Simulation summary

Task: estimate the optPBE-vdW result for ZnCu6Ni (space group #123).
Answer: ΔEf -0.03 eV/atom

Task: estimate the MACE-MPA-0 (machine-learned potential) result for NbZrN2 (space group P-6m2).
Answer: ΔEf -1.41 eV/atom

Task: estimate the AM05 result for TlHf2C (space group #194) (remark: doubtful: it includes the strain energy of another functional's geometry).
Answer: ΔEf -0.70 eV/atom

Q: What does HSE06 give for Zr2HfLuN4 (space group #10)?
A: The ΔEf is -1.84 eV/atom.

Q: What does HSE06 give for Pd6MnV (space group #123) (remark: doubtful)?
A: The ΔEf is -0.51 eV/atom.

Q: What does RPA@r²SCAN give for HfSi3C4 (space group P-43m) (Imm2 order with 50% unlike pairs)?
A: The ΔEf is -0.11 eV/atom.

Task: estimate the MACE-MPA-0 (machine-learned potential) result for NiRb3H6 (space group #225).
Answer: ΔEf -0.17 eV/atom

Q: What does PBEsol give for AgRbF6 (space group #148)?
A: The ΔEf is -1.39 eV/atom.

Q: What does PBEsol give for AgFeI4 (space group C2)?
A: The ΔEf is -0.36 eV/atom.

Q: What does r2SCAN give for AlGa2Te4 (space group #39) (remark: doubtful: it includes the strain energy of another functional's geometry)?
A: The ΔEf is -0.35 eV/atom.

Q: What does AM05 give for HgCd5SSe5 (space group #146) (remark: doubtful: it includes the strain energy of another functional's geometry)?
A: The ΔEf is -0.52 eV/atom.

Task: estimate the LDA result for NiPtFeMn (space group #47) (remark: doubtful: it includes the strain energy of another functional's geometry).
Answer: ΔEf -0.08 eV/atom

Q: What does LDA give for Al5WCo4 (space group P4/mmm) (remark: doubtful: it includes the strain energy of another functional's geometry)?
A: The ΔEf is -0.50 eV/atom.

Task: estimate the AM05 result for rhombohedral AlBiO3.
Answer: ΔEf -2.20 eV/atom

Task: estimate the TM result for CoLaH6 (space group #166).
Answer: ΔEf -0.45 eV/atom

Task: estimate the PBEsol result for NbIr2Rh (space group Cmcm).
Answer: ΔEf -0.61 eV/atom